{"formula": "reconstructed bare β-Si₃N₄(0001)", "case": "recoil ejection of Si from the surface, kick 25° from the outward normal at a random open azimuth to the Si atom, which has 3 Si-N bonds to the surface and lies 0.66 Å below the highest atom, 1.50 nm² cell at 0 K", "xc": "r²SCAN molecular dynamics", "remark": "not checked against measurements", "threshold recoil energy (at which the Si leaves as SiN) [eV]": 19.2}
{"formula": "Si(110), with one H on each top Si atom, then modified (H replaced by F: 7.2 per nm²)", "case": "recoil ejection of F from the surface, kick along the outward normal to the F atom, which has 1 F-Si bond to the surface and lies 0.03 Å below the highest atom, 1.25 nm² cell at 0 K", "xc": "r²SCAN molecular dynamics", "remark": "this method missed its lab check on differences between elements' cohesive energies", "threshold recoil energy [eV]": 7.10, "ratio of the threshold recoil energy to the frozen-atom removal energy": 1.25}